First-principles data

Within r2SCAN, D022 Al3V (space group I4/mmm) is found to have an orbital-resolved DOS at EF for V 3d (eV⁻¹ per V atom) of 0.60 and an orbital-resolved DOS at EF for Al 3p (eV⁻¹ per Al atom) of 0.018.